First-principles data

NbPdGe (P-62m), neutral Nb-on-Pd antisite, 27-atom cell by AM05 => DOS near E_F (about ±0.4 eV) 0.639 states/eV per atom
Y₂Au₂In (#127), neutral Au vacancy, supercell of 30 atoms by r2SCAN+SOC => DOS near E_F (about ±0.4 eV) 0.578 states/eV per atom
In₆Al₂P₅Sb₃ (#6), neutral In vacancy (site 6 of 6), 32-site supercell, all Δμ = 0 relative to the elemental phases by SevenNet-0 (machine-learned potential) => formation energy 2.55 eV
Pt2Ni3 (I4/mmm), (110) surface, 7.6 Å film by r2SCAN meta-GGA => vacuum work function 5.17 eV
In₄AlN₅ (#119), (100) face, t_film = 5.1 Å by HSE12 (remark: doubtful: the cells may differ in a second way, such as a distortion that only some of them made, so their differences needn't come from the stated change) => calculated electronic band gap 1.56 eV
In₄BiSb₃ (#215) by r2SCAN meta-GGA => average volume per atom 36.1 Å³/atom
Cs₂RbMnO₄ (#44), (100) face, t_film = 15.7 Å by GAM => ionisation energy 2.65 eV
Zr2VC (P63/mmc), (11-20) surface, 4.8 Å film by GGA-PBEsol => vacuum work function 3.29 eV
CaLaPd2As2 (P-3m1), (11-20) surface, 6.4 Å film by PET-OMat-S (machine-learned potential) => surface energy 1.04 J m-2
AuIn, (001) film, about 13 Å thick by GGA-PBEsol => vacuum work function 4.47 eV
SrPt₄Ga₂ (#136), (001) face, t_film = 8.0 Å by r2SCAN+SOC => vacuum work function 4.19 eV
Mg₃MnN₃ (#63), substitutional C on the N site (6-fold site), 1-in-12 replacement by MVS (remark: doubtful) => calculated largest energy gap near the Fermi level 0.246 eV
In2Ti2O7 (C2/m), (110) surface, 10.4 Å film by WC (remark: doubtful: it includes the strain energy of another functional's geometry) => surface energy 1.04 J m-2
Y₃Ru₂Al₉ (#71), neutral antisite Al on the Y sublattice (17-fold site), 28-site supercell, all Δμ = 0 relative to the elemental phases by r2SCAN meta-GGA => formation energy 2.56 eV
Mg₄Pd₃In (#123) by GGA-PBEsol => DOS near E_F (about ±0.4 eV) 0.346 states/eV per atom
Ge₅S₂Se₂Te (#8) by rev-vdW-DF2 => calculated direct band gap 0.406 eV
silver(III) fluoride (AgF₃) (#204), substitutional O on the F site, 1-in-24 replacement by SevenNet-0 (machine-learned potential) => energy of substitution 2.78 eV
Ba8RhPt3 (R-3m) by GGA-PBEsol => DOS near E_F (about ±0.4 eV) 0.582 states/eV per atom
Fe₇Pt₃Ni₂ (#10), neutral Ni vacancy, supercell of 24 atoms by GGA-PBEsol => avg. 1NN radial relaxation around the defect (+ outward, − inward) -0.010 angstrom, largest displacement of a host atom 0.038 angstrom
Mg₃Ag₄Al (#166), substitutional Zn on the Al site, 1-in-4 replacement by r2SCAN meta-GGA => DOS near E_F (about ±0.4 eV) 0.258 states/eV per atom
CaYIr (F-43m), (110) surface, 11.9 Å film by r2SCAN+D3(BJ)-ATM+SOC => vacuum work function 3.05 eV
LaMnRuP2 (I-4m2) by r2SCAN meta-GGA => DOS near E_F (about ±0.2 eV) 0.558 states/eV per atom
RbLiTe (#129), neutral Te vacancy, 48-site supercell, all Δμ = 0 relative to the elemental phases by AM05 (remark: doubtful: it includes the strain energy of another functional's geometry) => formation energy 3.90 eV
lutetium oxide bromide (LuOBr) (#166), sheet, thickness 1 layer by r2SCAN+D4 => hole effective mass (harmonic mean over directions) 1.424 mₑ
MgRh₂Si (#63), (001) face, t_film = 14.0 Å by r2SCAN+rVV10 => DOS near E_F (about ±0.2 eV) 0.457 states/eV per atom
MgRhIn2 (Cmcm) by GGA-PBEsol => enthalpy of formation -0.35 eV/atom
Co2Ni2Cu3 (C2/m) by PBEsol+DMFT => largest lasting magnetic moment of any d shell in the paramagnetic regime 0.904 μ_B, instantaneous d-shell moment (maximum over sites) 1.624 μ_B, mass enhancement m*/m 2.306
NiCuAl₃ (#160) by HSE06 hybrid DFT => DOS near E_F (about ±0.4 eV) 0.278 states/eV per atom
VMoIr₆ (#187) by DFT-LDA => DOS near E_F (about ±0.4 eV) 0.547 states/eV per atom
Pt₄ZnCd₂Al (#42) by vdW-DF3-opt1 => DOS near E_F (about ±0.4 eV) 0.250 states/eV per atom
Hf₂GaC (#194), (112̄0) face, t_film = 4.9 Å by HSE06 hybrid DFT => calculated electronic band gap 0.00 eV
NaCrSe2 (R3m), (11-20) surface, 7.4 Å film by HSE03 => largest on-site spin moment 3.250 μ_B